DFT results

tetragonal (P42/nmc) HfO2 with Al on 6.25% of the cation sites and Nb on 6.25% of the cation sites, clamped to the polar phase's (001) plane at -2% biaxial strain, in its own lowest orientation, one quasi-random Hf28Al2Nb2O64 cell | r2SCAN+rVV10 (remark: the tetragonal cell is distorted, and is tetragonal only on average) | effective coordination number of aluminum 4.0 | mean Al bond length 1.806 Å | effective coordination number of hafnium 6.3 | mean Hf bond length 2.108 Å | effective coordination number of niobium 5.7 | mean Nb bond length 1.997 Å